{"formula": "aqueous conversion of [Ga(CH3N5)(OH)2(H2O)3]⁺ (octahedral, singlet, ligand bound by 1 ring N, protonated at ring N) to [Ga(CH2N5)(OH)(H2O)4]⁺ (octahedral, singlet, ligand bound by 1 ring N)", "case": "balanced by liquid water; ligand, in any protonation state: 5-aminotetrazolate", "xc": "PBE0-D3(BJ)/SMD//B3LYP-D4 with no outer waters", "remark": "not checked against measurements", "Gibbs energy change under standard-state conditions at 25 °C [kJ mol⁻¹]": 3.2}